First-principles data

HSE06 on r2SCAN+rVV10 geometries gives a free-standing (001) film of 3 cation layers cut from polar orthorhombic (Pca21) Hf0.5Zr0.5O2 (polar axis c, Hf and Zr in alternate planes, 1×2 cell, with 1 × (O²⁻ added on the positive face and O²⁻ taken off on the negative face) per 53 Å² cell) (remark: not checked against measurements; it may have no barrier to the lower form; only metastable; the k-mesh can miss a band edge) an electron affinity (from the bulk band edge, polarization's positive face) of 3.59 eV and an electron affinity (from the bulk band edge, polarization's negative face) of 2.76 eV.